DFT results

HgSnAsSb (R3m)
functional: r2SCAN
DOS within ~0.2 eV of E_F: 0.080 states/eV per atom

Mg₂PdSi₂ (P4/mbm)
functional: HSE06
DOS within ~0.2 eV of E_F: 0.259 states/eV per atom